compound	case	theory	remark	result
amorphous gallium-zinc oxide (5:1 Ga:Zn)	Zn atom (bonded to 4 O; 3.08 Å from the defect) at an O vacancy (charge 0; the missing O was bonded to 3 Ga; nearest metals Ga at 1.4 Å, Ga at 1.6 Å, Ga at 2.0 Å, Ga at 2.8 Å and Zn at 3.1 Å)	r²SCAN	such values missed their lab check; a learned potential made the glass	quadrupole coupling C_Q of ⁶⁷Zn -25.8 MHz; field-gradient asymmetry η 0.56
low-density a-InGaZnO4 (ρ = 4.75 g/cm³)	Zn atom (bonded to 4 O; 3.97 Å from the defect) at an O vacancy (charge +2; the missing O was bonded to 2 In and 1 Ga; nearest metals Ga at 2.1 Å, In at 2.3 Å, In at 3.2 Å, In at 3.2 Å and Zn at 4.0 Å)	r²SCAN	such values missed their lab check; a learned potential made the glass; includes a lasting rearrangement of the glass; the sign means little, as η is near 1	quadrupole coupling C_Q of ⁶⁷Zn -22.9 MHz; field-gradient asymmetry η 0.96
In-Ga-Zn oxide (amorphous, 3:1:2 metal atomic ratio)	Zn atom (bonded to 5 O and 1 H; to 6 O without the defect; 1.98 Å from the defect) at interstitial H (charge -1; as H on metal; nearest metals In at 1.8 Å, Zn at 2.0 Å, Ga at 2.7 Å, In at 2.8 Å and Zn at 2.9 Å)	LAK on r²SCAN geometries	such values missed their lab check; a learned potential made the glass; usually not the lowest form at this charge; includes a lasting rearrangement of the glass	quadrupole coupling C_Q of ⁶⁷Zn 15.2 MHz
amorphous gallium-zinc oxide (1:1 Ga:Zn)	Zn atom (bonded to 4 O; 3.85 Å from the defect) at an O vacancy holding one H (charge -1; as H on metal; the missing O was bonded to 2 Ga and 1 Zn; nearest metals Ga at 1.4 Å, Ga at 2.0 Å, Zn at 2.0 Å, Ga at 3.3 Å and Ga at 3.5 Å)	r²SCAN	such values missed their lab check; a learned potential made the glass; metals trap two of the electrons; includes a lasting rearrangement of the glass	quadrupole coupling C_Q of ⁶⁷Zn -28.7 MHz; field-gradient asymmetry η 0.61
In-Ga-Zn oxide (amorphous, 2:1:3 metal atomic ratio)	Zn atom (bonded to 4 O; to 5 O without the defect; 2.18 Å from the defect) at an O vacancy with two H 3.6 and 3.9 Å away (charge +2; as one H on metal and a hydroxyl; the missing O was bonded to 1 In and 3 Zn; the metals nearest to the vacant site are Zn at 1.7 Å, Zn at 2.2 Å, Zn at 2.2 Å, In at 2.5 Å and Zn at 3.0 Å)	LAK on r²SCAN geometries	such values missed their lab check; a learned potential made the glass	quadrupole coupling C_Q of ⁶⁷Zn -18.5 MHz
amorphous In-Zn oxide (In:Zn = 1:3)	Zn atom (bonded to 4 O at 1.94 to 2.04 Å), defect-free, quenched sample 5	r²SCAN	such values missed their lab check; a learned potential made the glass; the sign means little, as η is near 1	quadrupole coupling C_Q of ⁶⁷Zn 13.0 MHz; field-gradient asymmetry η 0.95
amorphous gallium-zinc oxide (1:2 Ga:Zn)	Zn atom (bonded to 4 O; 3.13 Å from the defect) at an O vacancy holding two H (charge +2; as one H on metal and a hydroxyl; the missing O was bonded to 1 Ga and 3 Zn; nearest metals Zn at 1.7 Å, Zn at 2.0 Å, Zn at 2.9 Å, Ga at 3.0 Å and Zn at 3.1 Å)	LAK on r²SCAN geometries	such values missed their lab check; a learned potential made the glass; includes a lasting rearrangement of the glass	quadrupole coupling C_Q of ⁶⁷Zn -36.2 MHz
amorphous gallium-zinc oxide (1:5 Ga:Zn)	Zn atom (bonded to 3 O; to 4 O without the defect; 2.26 Å from the defect) at interstitial H (charge -1; as a hydroxyl; nearest metals Zn at 2.3 Å, Zn at 2.4 Å, Zn at 2.6 Å, Ga at 2.6 Å and Zn at 2.6 Å)	r²SCAN	such values missed their lab check; a learned potential made the glass; metals trap two of the electrons, and in HSE06 such forms are almost never as stable as charge +1; includes a lasting rearrangement of the glass	quadrupole coupling C_Q of ⁶⁷Zn 17.6 MHz; field-gradient asymmetry η 0.62
In-Ga-Zn oxide (amorphous, 5:1:6 metal atomic ratio)	Zn atom (bonded to 5 O at 1.94 to 2.33 Å), defect-free, melt-quenched sample 5	r²SCAN	such values missed their lab check; a learned potential made the glass	quadrupole coupling C_Q of ⁶⁷Zn -23.0 MHz; field-gradient asymmetry η 0.61
In-Ga-Zn oxide (amorphous, 1:1:2 metal atomic ratio)	Zn atom (bonded to 4 O; 3.67 Å from the defect) at interstitial H (charge +1; as a hydroxyl; nearest metals Zn at 2.3 Å, Zn at 2.4 Å, Ga at 2.8 Å, Zn at 3.1 Å and Ga at 3.2 Å)	r²SCAN	such values missed their lab check; a learned potential made the glass	quadrupole coupling C_Q of ⁶⁷Zn 30.1 MHz; field-gradient asymmetry η 0.78
In-Ga-Zn oxide (amorphous, 1:1:4 metal atomic ratio)	Zn atom (with a share of the trapped electrons; neighbours O at 1.98, 2.04 and 2.07 Å; nearest metal Zn at 2.60 Å; 1.57 Å from the defect) at an O vacancy (charge 0; the missing O was bonded to 4 Zn; nearest metals Zn at 1.6 Å, Zn at 1.9 Å, Zn at 1.9 Å, Zn at 3.0 Å and In at 3.6 Å)	r²SCAN	such values missed their lab check; a learned potential made the glass	quadrupole coupling C_Q of ⁶⁷Zn 13.9 MHz; field-gradient asymmetry η 0.76
amorphous indium-zinc oxide (2:1 In:Zn)	Zn atom (bonded to 5 O; 3.39 Å from the defect) at an O vacancy holding one H (charge +1; as H on metal; the missing O was bonded to 3 In; nearest metals In at 2.0 Å, In at 2.3 Å, In at 2.4 Å, In at 3.1 Å and In at 3.2 Å)	HSE06 on r²SCAN geometries	such values missed their lab check; a learned potential made the glass; the structure isn't a minimum in HSE06	quadrupole coupling C_Q of ⁶⁷Zn 21.4 MHz